Calculated properties

r2SCAN run on orthorhombic Ca4AuSnN2 (calcium gold tin nitride) in Amm2, orthorhombic, (110) face, thickness t = 7.1 Å finished: work function φ = 3.39 eV
HSE06 run on tetragonal intermetallic Nb8W in I4/mmm, tetragonal, (110) face, thickness t = 13.8 Å finished: work function φ = 4.66 eV
r²SCAN+D4 run on monoclinic ordered In0.2Ga0.4Al0.4P in Cm, monoclinic, neutral Ga vacancy defect (VGa) (site 1 of 2), 30-atom cell, chemical potentials of the pure elements (remark: doubtful: it includes the strain energy of another functional's geometry) finished: formation enthalpy = 5.25 eV
N12 run on HfZrPd2Ge2 in Cm finished: density of states within about 0.4 eV of the Fermi energy = 0.284 states/eV per atom
PBEsol run on monoclinic HgAl3GaSb4Te in Pm, monoclinic finished: volume per atom = 30.1 Å3/atom
r²SCAN+D4 run on In5P3As2 in R-3m, (11-20) surface, 3.9 Å film finished: work function φ = 4.66 eV
rMS-RPBEl run on cubic intermetallic Ti3Sn in Pm-3m, cubic, Pb on the Sn site (PbSn), substitution level 1/8 (remark: doubtful: it includes the strain energy of another functional's geometry) finished: energy of substitution = 0.87 eV
LDA run on cubic Cr23C6 (chromium carbide) in Fm-3m, cubic, Ca on the Cr site (CaCr) (12-fold site), substitution level 1/23 finished: density of states within about 0.4 eV of the Fermi energy = 0.861 states/eV per atom